1. SiH3I_ads → SiH2I_ads + H_ads on silicon-terminated Mo3Si(110): r2SCAN+rVV10//rev-vdW-DF2 (remark: not checked against measurements) reaction energy at infinite separation of the adsorbed species 0.40 eV
2. dissociation of adsorbed RuO(acac) into adsorbed RuO and adsorbed acetylacetonate on the (10-15) surface of Ru, acac: acetylacetonate: optB88-vdW//rev-vdW-DF2 (remark: this method puts whole depositions too far uphill) reaction energy at infinite separation of the adsorbed species -0.34 eV
3. reaction Ir(acac)(CO)2* → Ir(CH3C(O)CC(CH3)O)(CO)2* + H* on Ir(111) precovered with 5.6 CO per nm², 1.61 nm² cell, acac: acetylacetonate: rev-vdW-DF2 (remark: this method puts whole depositions too far uphill) reaction energy at infinite separation of the adsorbed species -0.37 eV
4. clean silicon (001) surface with a 2×1 reconstruction, reaction Sn (adatom) + Si (top layer) → Sn (top layer) + Si (adatom) (an adatom's exchange into the top layer), lateral cell area of 2.36 nm²: r2SCAN+rVV10 (remark: not checked against measurements; a bare dimer is flat rather than buckled in some state) ΔE_rxn 0.19 eV